DFT-r2SCAN run on Ga4AlAs5 in I-4, Be substituting for Al, 1 in 4 finished: computed widest gap near the Fermi level = 1.378 eV, computed gap between filled and empty levels = 0.000 eV [measured: Al0.2Ga0.8As (alloy, F-43m): band gap = 1.76 eV (film, low temperature, -400 mV bias, photocurrent onset)]
DD-r2SCANH run on LaAuS2 in Pc, selenium replacing sulfur (Se_S) (next to 2 Au), 1 of 16 replaced finished: computed widest gap near the Fermi level = 3.062 eV, computed gap between filled and empty levels = 3.062 eV